DFT results

trisilicon tetranitride (Si3N4), PKA on the N sublattice, β-Si3N4, PKA on a threefold axis and bonded to 3 Si, 182-atom supercell, 0 K, recoil direction ~3° from [0001], 87° from the direction to a bonded neighbor, impact parameter 0.1 Å with the N atom 2.9 Å ahead, single trajectory, PKA energy 17.2 eV / HSE06 on r2SCAN geometries (remark: not checked against measurements) / potential energy over the perfect crystal's (at the trajectory's highest frame) 15.02 eV
free-standing ZrO2 slab (parent phase: polar orthorhombic Pca21, orientation: (111), cation layers: 2), polar axis along c, bare slab, optimized in-plane lattice constants, areas and face labels from the as-cut cell and its polarization / r2SCAN+rVV10 (remark: not checked against measurements; the film left that phase as it relaxed, and what it became depends on the search; the k-mesh can miss a band edge) / ionisation energy (polarization's positive face) 7.46 eV / ionisation energy (polarization's negative face) 7.81 eV / electron affinity (polarization's positive face) 2.84 eV / electron affinity (polarization's negative face) 3.19 eV / theoretical band gap (counting any surface states) 4.6 eV
Mo(CO)6 on H/Mo(110) at an H precoverage of 4.6 atoms/nm², supercell area of 1.75 nm² / r2SCAN+rVV10//rev-vdW-DF2 (remark: the same calculation in rev-vdW-DF2 missed its lab check on clean surfaces) / adsorption energy (negative if bound) -5.29 eV / change in adsorption energy from the clean surface (positive if weaker) -0.03 eV
the gas-phase dissociation AsH(NH2) → As(NH2) + H / ωB97M-V//ωB97X-D3(BJ) (remark: not checked against measurements; a ground state's spin is unsure) / bond dissociation energy at 0 K 2.90 eV
non-crystalline In–Ga–Zn oxide with [In]:[Ga]:[Zn] = 1:1:4, O atom (bonded to 2 In and 2 Zn; 3.29 Å from the defect) at an O vacancy holding one H (charge -1; as H on metal; the missing O was bonded to 1 In and 3 Zn; nearest metals Ga at 1.5 Å, In at 1.8 Å, Zn at 2.5 Å, Zn at 2.6 Å and Zn at 3.3 Å) / LAK on r2SCAN geometries (remark: such values missed their lab check; a learned potential made the glass; metals trap two of the electrons, and in HSE06 such forms are almost never as stable as charge +1) / quadrupole coupling C_Q of ¹⁷O -2.12 MHz
bond scission of adsorbed CFO that gives CO* and F* on iridium (111) / rev-vdW-DF2 / C-F distance in the transition state (breaking bond) 1.49 Å / magnitude of the transition state's imaginary frequency (rigid slab) 69 cm-1 / net Bader charge on the adsorbate in the transition state -0.39 e / zero-point correction to the forward barrier -0.04 eV
NO adsorbed on Si-terminated CoSi2(111) / RPBE//rev-vdW-DF2 (remark: the same calculation in rev-vdW-DF2 missed its lab check) / adsorption energy (negative if bound) -1.03 eV / formation energy (against NH3(g), H2O(g) and H2(g)) 3.06 eV
amorphous Ta2O5 with 4.7 OH per nm², reaction HfCp2Me2 → Hf(C5H5)2Me* + Me* (HfCp2Me2 = bis(cyclopentadienyl)dimethylhafnium), 1.27 nm² cell / optB88-vdW//r2SCAN+rVV10 (remark: not checked against measurements; one patch of a glass that a learned potential made; the slab has a lower form) / reaction energy (from the separated reactants to the adsorbed products) -1.65 eV
N dangling bond (backed by two Al and one Ga) with added H near the interface of SiO2 on the polar faces of Al0.25Ga0.75N, 1.0 Å from the SiO2/N-face Al0.25Ga0.75N(000-1) interface (interface 2), on the Al0.25Ga0.75N side / DFT (r2SCAN) (remark: one site in one model; shallow levels aren't counted; a lower structure may be missing) / stable charge across the gap of Al0.25Ga0.75N 0.00 e
the aqueous reaction Si(CH3)(OSiH3)3 + H2O2 → Si(OCH3)(OSiH3)3 + H2O, undissociated molecules at 1 mol/L in pure water, no explicit solvent / PBE0-D3(BJ)/SMD//B3LYP-D4 (remark: checked against only a few measurements) / Gibbs energy of reaction at 25 °C -315.7 kJ/mol
non-crystalline In–Ga–Zn oxide with [In]:[Ga]:[Zn] = 1:2:1, O atom (bonded to 2 In and 1 Ga at 1.83 to 2.14 Å), undefected host, quenched structure no. 4 / DFT (r2SCAN) (remark: such values missed their lab check; a learned potential made the glass) / quadrupole coupling C_Q of ¹⁷O 6.13 MHz / field-gradient asymmetry η 0.56
N on Si's site near the interface of Al2O3 on Si(001), d = 3.5 Å into Si, interface 1: upper Si(001)/Al2O3 / HISS (remark: one site in one model; the same calculation in HSE06 missed its lab check) / transition level above valence band of Si (0/-1) 1.20 eV
H–Si(111) (one Si–H bond per top-layer atom), surface Si atom (bonded to 3 Si, and to O of the adsorbate; level with the adsorbate-free surface's top heavy atom) beside reacted acetylacetone (enol) (turned into C5H9O2 (with H from the slab, on Si)), adsorbate coverage of 0.87 per nm² / r2SCAN ΔSCF on r2SCAN+rVV10 geometries (remark: other products may be lower) / core-level Si 2p3/2 binding energy (from the vacuum level of the adsorbate-free surface, calibrated to one measured line) 104.78 eV / core-level Si 2p3/2 binding-energy shift (relative to the substrate's own line) 0.79 eV / initial-state part of the Si 2p3/2 shift (relative to the substrate's own line) 0.47 eV / final-state (screening) part of the Si 2p3/2 shift (relative to the substrate's own line) 0.32 eV
dissociation of adsorbed CH2C(CH)CH2 into CH2C(C)CH2* and H* on Si-terminated t-MoSi2(112) (tetragonal) / harmonic transition-state theory on optB88-vdW//rev-vdW-DF2 (remark: the same calculation in rev-vdW-DF2 missed its lab check on barriers) / log10 of the forward rate constant in s⁻¹ (200 °C) 2.0 / log10 of the forward rate constant in s⁻¹ (300 °C) 4.2 / log10 of the forward rate constant in s⁻¹ (400 °C) 5.6 / log10 of the backward rate constant in s⁻¹ (300 °C, per site at unit coverages) 1.3
hydrogen-passivated Ge(100)-2×1 surface with one hydrogen atom on each dimer atom, etch step (*Ge)2GeF2 + HF(g) + H2O(g) → (*Ge)GeF3 + *GeH + H2O(g) (HF breaking the Ge-Ge back bond, with H2O as the proton's relay; once the site has reacted with 1 HF), cell area 1.28 nm² / r2SCAN+rVV10 / length of the new Ge-F bond in the product 1.75 Å / length of the new Ge-H bond in the product 1.55 Å
cluster of 5 silver atoms on the ruthenium (0001) surface with a quarter monolayer of oxygen ordered (2×2) in hcp hollow sites, most stable 3D or vertical isomer / r2SCAN+rVV10 (remark: the slab's magnetism may be an artefact) / shortest Ag-Ag distance within the cluster 2.71 Å / shortest distance to a surface Ru atom 2.75 Å / net Bader charge on the cluster 0.41 e / net Hirshfeld spin moment on the cluster 0.0 μB / adhesion energy against the free cluster frozen in this shape (positive if bound) 7.62 eV